Computed values

gas-phase addition pathway from MoOF4 + SiH4 to Mo(SiH3)(OH)F4 by transition-state theory with Eckart tunneling on ωB97M-V//ωB97X-D3(BJ) (remark: not checked against measurements; may be far slower at low pressure) → common logarithm of the limiting high-pressure reaction probability per collision at 100 °C -35.1, common logarithm of the limiting high-pressure reaction probability per collision at 200 °C -28.6, common logarithm of the limiting high-pressure reaction probability per collision at 300 °C -24.2, common logarithm of the limiting high-pressure reaction probability per collision at 400 °C -21.1
gas-phase oxidative addition Pt(CH3)2(cod) + CH3OH → PtH(CH3O)(CH3)2(cod), cod: 1,5-cyclooctadiene by transition-state theory with Eckart tunneling on ωB97M-V//ωB97X-D3(BJ) (remark: this method missed its lab check on rates; part of the path wasn't followed, so the barrier may be higher; may be far slower at low pressure) → common logarithm of the limiting high-pressure reaction probability per collision at 100 °C -31.1, common logarithm of the limiting high-pressure reaction probability per collision at 200 °C -25.6, common logarithm of the limiting high-pressure reaction probability per collision at 300 °C -21.9, common logarithm of the limiting high-pressure reaction probability per collision at 400 °C -19.4
clean (100) surface of TiN, reaction [C2H3O2]* + Mo(C6H6)2 → [C2H3O2]Mo(C6H6)* + C6H6 at a full inhibitor layer of acetic acid (bound by AcOH → C2H3O2* + ½ H2; 5.6 per nm²), at a gas pressure of 10 Pa, in a 1.78 nm² simulation cell by transition-state theory on rev-vdW-DF2//r2SCAN+rVV10 (remark: not checked against measurements; a structure isn't fully relaxed; from a constrained structure, not a true saddle; with estimated vibrations) → base-10 logarithm of the reactive sticking coefficient, 250 °C -36.8
the gas-phase addition WOF4 + H2O → W(OH)2F4 by transition-state theory with Eckart tunneling on ωB97M-V//ωB97X-D3(BJ) (ωB97X-V for some structures) (remark: not checked against measurements; may be far slower at low pressure) → common logarithm of the limiting high-pressure reaction probability per collision at 100 °C -13.2, common logarithm of the limiting high-pressure reaction probability per collision at 200 °C -11.4, common logarithm of the limiting high-pressure reaction probability per collision at 300 °C -10.2, common logarithm of the limiting high-pressure reaction probability per collision at 400 °C -9.2
gas-phase ligand-exchange reaction IrF6 + SiH2I2 → IrF5I + SiH2FI by transition-state theory with Eckart tunneling on ωB97M-V//ωB97X-D3(BJ) (remark: not checked against measurements; in ωB97M-V at 300 °C it's limited by collisions, so only an upper bound; one step's saddle wasn't found in DFT; overstated, as the saddle lies below the reactants; strong spin-orbit coupling is left out) → common logarithm of the limiting high-pressure reaction probability per collision at 100 °C 0.0, common logarithm of the limiting high-pressure reaction probability per collision at 200 °C 0.0, common logarithm of the limiting high-pressure reaction probability per collision at 300 °C 0.0, common logarithm of the limiting high-pressure reaction probability per collision at 400 °C 0.0
gas-phase addition pathway from WOF4 + NH3 to W(NH2)(OH)F4 by transition-state theory with Eckart tunneling on ωB97M-V//ωB97X-D3(BJ) (ωB97X-V for some structures) (remark: not checked against measurements; may be far slower at low pressure) → common logarithm of the limiting high-pressure reaction probability per collision at 100 °C -18.8, common logarithm of the limiting high-pressure reaction probability per collision at 200 °C -15.7, common logarithm of the limiting high-pressure reaction probability per collision at 300 °C -13.6, common logarithm of the limiting high-pressure reaction probability per collision at 400 °C -12.2
hydroxylated monoclinic ZrO2(-111), with 4.5 bridging OH per nm², reaction Mo(C6H6)2 → Mo(C6H6)* + C6H6, 1.33 nm² cell, gas at 10 Pa by transition-state theory on optB88-vdW//r2SCAN+rVV10 (remark: r2SCAN+rVV10 missed its lab check on sticking probabilities; a lower path may exist; a structure isn't fully relaxed; from a constrained structure, not a true saddle; with estimated vibrations) → base-10 logarithm of the reactive sticking coefficient, 250 °C -17.0
gas-phase ligand-exchange reaction RuOF4 + Al(CH3)3 → RuO(CH3)F3 + Al(CH3)2F by transition-state theory with Eckart tunneling on ωB97M-V//ωB97X-D3(BJ) (ωB97X-V for some structures) (remark: not checked against measurements; overstated, as the saddle lies below the reactants) → common logarithm of the limiting high-pressure reaction probability per collision at 100 °C -2.2, common logarithm of the limiting high-pressure reaction probability per collision at 200 °C -2.9, common logarithm of the limiting high-pressure reaction probability per collision at 300 °C -3.3, common logarithm of the limiting high-pressure reaction probability per collision at 400 °C -3.5
amorphous Si3N4 surface with 4.3 NH2 nm⁻² and 4.3 NH nm⁻², reaction [C5H7O2]* + Mo(NtBu)2(NMe2)2 → NMe2* + [C5H7O2]Mo(NtBu)2(NMe2) (Mo(NtBu)2(NMe2)2 = bis(tert-butylimido)bis(dimethylamido)molybdenum) at a full inhibitor layer of acetylacetone (enol) (bound by Hacac + NH2* → C5H7O2* + NH3; 3.4 per nm²), at a gas pressure of 10 Pa, in a 1.16 nm² simulation cell by transition-state theory on optB88-vdW//r2SCAN+rVV10 (remark: not checked against measurements; from a constrained structure, not a true saddle; its edge-sharing tetrahedra may be unusually reactive; one patch of a glass that a learned potential made; the slab has a lower form; with estimated vibrations) → base-10 logarithm of the reactive sticking coefficient, 250 °C -53.2
the gas-phase reaction CH3C(O)OH + SiF(OSiH3)3 → HF + Si(OSiH3)3(OC(O)(CH3)), second reactant: a molecular model of a fluoride; surface modeled: silica by transition-state theory with Eckart tunneling on ωB97M-V//ωB97X-D3(BJ) (remark: not checked against measurements) → common logarithm of the limiting high-pressure reaction probability per collision at 100 °C -13.6, common logarithm of the limiting high-pressure reaction probability per collision at 200 °C -12.2, common logarithm of the limiting high-pressure reaction probability per collision at 300 °C -11.2, common logarithm of the limiting high-pressure reaction probability per collision at 400 °C -10.5
bare Ru(0001), reaction SiH4 → SiH3* + H*, 1.01 nm² cell, gas at 10 Pa by transition-state theory on r2SCAN+rVV10 (remark: this method missed its lab check on sticking probabilities; a lower, reacted state exists; an upper limit; no saddle was found) → base-10 logarithm of the reactive sticking coefficient, 250 °C 0.0
insertion RhCl3(g) + SiH2(g) → Rh(SiH2Cl)Cl2(g) by transition-state theory with Eckart tunneling on ωB97M-V//ωB97X-D3(BJ) (remark: this method missed its lab check on rates; in ωB97M-V at 300 °C it's limited by collisions, so only an upper bound; a ground state's spin is unsure; needs a change of spin, so may be far slower; overstated, as the saddle lies below the reactants; may be far slower at low pressure) → base-10 logarithm of the high-pressure-limit probability of reaction per collision on the singlet potential energy surface at 100 °C 0.0, base-10 logarithm of the high-pressure-limit probability of reaction per collision on the singlet potential energy surface at 200 °C 0.0, base-10 logarithm of the high-pressure-limit probability of reaction per collision on the singlet potential energy surface at 300 °C 0.0, base-10 logarithm of the high-pressure-limit probability of reaction per collision on the singlet potential energy surface at 400 °C 0.0
gas-phase reaction MoOCl4 + Si(OH)(OSiH3)3 → MoO(OH)Cl3 + SiCl(OSiH3)3, second reactant: a molecular model of a lone silanol; surface modeled: silica by transition-state theory with Eckart tunneling on ωB97M-V//ωB97X-D3(BJ) (remark: not checked against measurements) → common logarithm of the limiting high-pressure reaction probability per collision at 100 °C -15.5, common logarithm of the limiting high-pressure reaction probability per collision at 200 °C -13.9, common logarithm of the limiting high-pressure reaction probability per collision at 300 °C -12.8, common logarithm of the limiting high-pressure reaction probability per collision at 400 °C -12.0
gas-phase ligand exchange WOCl4 + Al(N(CH3)2)3 → WO(N(CH3)2)Cl3 + Al(N(CH3)2)2Cl by transition-state theory with Eckart tunneling on ωB97M-V//ωB97X-D3(BJ) (remark: not checked against measurements; in ωB97M-V at 300 °C it's limited by collisions, so only an upper bound; overstated, as the saddle lies below the reactants) → common logarithm of the limiting high-pressure reaction probability per collision at 100 °C 0.0, common logarithm of the limiting high-pressure reaction probability per collision at 200 °C 0.0, common logarithm of the limiting high-pressure reaction probability per collision at 300 °C 0.0, common logarithm of the limiting high-pressure reaction probability per collision at 400 °C 0.0
amorphous MoO3 with 4.1 OH per nm² (a model of molybdenum's native oxide), reaction O-H* + Hf(NMe2)4 → O-Hf(NMe2)3* + HNMe2 (Hf(NMe2)4 = tetrakis(dimethylamido)hafnium), 1.46 nm² cell, gas at 10 Pa by transition-state theory on optB88-vdW//r2SCAN+rVV10 (remark: r2SCAN+rVV10 missed its lab check on sticking probabilities; an upper limit; no saddle was found; one patch of a glass that a learned potential made; the path was followed in a higher electronic state) → base-10 logarithm of the reactive sticking coefficient, 250 °C 0.0
gas-phase abstraction Ni(EtCp)2 + H → Ni(cyclo[C(CH2CH2)CHCHCHCH])(EtCp) + H2 by transition-state theory with Eckart tunneling on ωB97M-V//ωB97X-D3(BJ) (remark: not checked against measurements; spin-contaminated; part of the path wasn't followed, so the barrier may be higher) → common logarithm of the limiting high-pressure reaction probability per collision at 100 °C -8.1, common logarithm of the limiting high-pressure reaction probability per collision at 200 °C -7.0, common logarithm of the limiting high-pressure reaction probability per collision at 300 °C -6.3, common logarithm of the limiting high-pressure reaction probability per collision at 400 °C -5.7
gas-phase protolysis MoH2Cp2 + N2H4 → MoH2(NH2NH)Cp + CpH by transition-state theory with Eckart tunneling on ωB97M-V//ωB97X-D3(BJ) (remark: this method missed its lab check on rates) → common logarithm of the limiting high-pressure reaction probability per collision at 100 °C -27.6, common logarithm of the limiting high-pressure reaction probability per collision at 200 °C -22.9, common logarithm of the limiting high-pressure reaction probability per collision at 300 °C -19.8, common logarithm of the limiting high-pressure reaction probability per collision at 400 °C -17.6
bare Co(0001) slab, reaction MoCl5 → MoCl4* + Cl*, at a gas pressure of 10 Pa, in a 0.84 nm² simulation cell by transition-state theory on optB88-vdW//r2SCAN+rVV10 (remark: r2SCAN+rVV10 missed its lab check on sticking probabilities; an upper limit; no saddle was found) → base-10 logarithm of the reactive sticking coefficient, 250 °C 0.0
bare W(110) slab, reaction Mo(PhEt)2 → C16H19Mo* + H* (by C-H scission; Mo(PhEt)2 = bis(ethylbenzene)molybdenum) at a full inhibitor layer of aniline (bound by aniline → C6H6N* + ½ H2; 2.0 per nm²), less one molecule per cell,, at a gas pressure of 10 Pa, in a 1.48 nm² simulation cell by transition-state theory on optB88-vdW//r2SCAN+rVV10 (remark: not checked against measurements; a structure isn't fully relaxed; with estimated vibrations) → base-10 logarithm of the reactive sticking coefficient, 250 °C 0.0
bare Mo(110) slab, reaction Mo(C6H6)2 → C12H11Mo* + H* (by C-H scission) at a full inhibitor layer of acetic acid (bound by AcOH → C2H3O* + O* + ½ H2; 3.9 per nm²), at a gas pressure of 10 Pa, in a 1.54 nm² simulation cell by transition-state theory on r2SCAN+rVV10 (remark: not checked against measurements; a structure isn't fully relaxed; the top may be a constrained point on the way into the layer; with estimated vibrations) → base-10 logarithm of the reactive sticking coefficient, 250 °C -14.9
gas-phase abstraction reaction of AlH(CH3)2 with OH to give AlH(CH2)(CH3) and H2O by transition-state theory with Eckart tunneling on ωB97M-V//ωB97X-D3(BJ) (remark: in ωB97M-V at 300 °C it's limited by collisions, so only an upper bound; overstated, as the saddle lies below the reactants; the pair may be trapped as a complex) → common logarithm of the limiting high-pressure reaction probability per collision at 100 °C 0.0, common logarithm of the limiting high-pressure reaction probability per collision at 200 °C 0.0, common logarithm of the limiting high-pressure reaction probability per collision at 300 °C 0.0, common logarithm of the limiting high-pressure reaction probability per collision at 400 °C 0.0
amorphous SiO2 with 4.1 OH per nm², reaction O-H* + Hf(NEtMe)4 → O-Hf(NEtMe)3* + HNEtMe (with further changes of bonds; Hf(NEtMe)4 = tetrakis(ethylmethylamido)hafnium), 1.45 nm² cell, gas at 10 Pa by transition-state theory on ωB97M-V//r2SCAN+rVV10 (remark: r2SCAN+rVV10 missed its lab check on sticking probabilities; an upper limit; no saddle was found; one patch of a glass that a learned potential made; the slab has a lower form) → base-10 logarithm of the reactive sticking coefficient, 250 °C 0.0
gas-phase oxidative-addition reaction [Rh(acac)(CO)] + NH3 → [RhH(acac)(NH2)(CO)], acac: acetylacetonate by transition-state theory with Eckart tunneling on ωB97M-V//ωB97X-D3(BJ) (remark: this method missed its lab check on rates; may be far slower at low pressure; the pair may be trapped as a complex) → common logarithm of the limiting high-pressure reaction probability per collision at 100 °C -5.3, common logarithm of the limiting high-pressure reaction probability per collision at 200 °C -5.1, common logarithm of the limiting high-pressure reaction probability per collision at 300 °C -5.0, common logarithm of the limiting high-pressure reaction probability per collision at 400 °C -4.9
gas-phase silylation reaction SiCl(CH3)3 + Si2H6 → CH3Si(CH3)2SiH3 + SiH3Cl by transition-state theory with Eckart tunneling on ωB97M-V//ωB97X-D3(BJ) (remark: not checked against measurements) → common logarithm of the limiting high-pressure reaction probability per collision at 100 °C -42.5, common logarithm of the limiting high-pressure reaction probability per collision at 200 °C -34.7, common logarithm of the limiting high-pressure reaction probability per collision at 300 °C -29.6, common logarithm of the limiting high-pressure reaction probability per collision at 400 °C -26.0